Computed values

Q: What does GLLB-SC give for Cd<sub>3</sub>S<sub>2</sub>Se in P3m1, trigonal?
A: The calculated bandgap is 1.64 eV.

Task: estimate the r²SCAN result for a (001)-oriented surface of orthorhombic palladium monogermanide (6.2-Å-thick slab).
Answer: calculated bandgap 0.00 eV

Task: estimate the DFT-LDA result for a (001)-oriented surface of NiAl<sub>2</sub> in Immm, orthorhombic (16.0-Å-thick slab).
Answer: calculated bandgap 0.00 eV

Q: What does HSE give for Cd<sub>2</sub>Sn<sub>4</sub>S<sub>3</sub>Se<sub>3</sub> in P2/m, monoclinic?
A: The calculated bandgap is 0.39 eV.